Crystal; Space group; Theory; Result
Y₃Pt₈Zn; R3m; r²SCAN; "Zn-site Vzz -3.31 ×10²¹ V/m²; EFG asymmetry parameter η at the Zn site 0.00; modulus of the zinc nuclear quadrupole coupling e²Qq/h 9.78 MHz; highest Zn NQR frequency 2.93 MHz"
AuScS2; R-3m; r²SCAN; "Sc-site Vzz 0.28 ×10²¹ V/m²; EFG asymmetry parameter η at the Sc site 0.00; modulus of the scandium nuclear quadrupole coupling e²Qq/h 1.48 MHz; highest Sc NQR frequency 0.316 MHz; S-site Vzz 7.14 ×10²¹ V/m²; EFG asymmetry parameter η at the S site 0.00"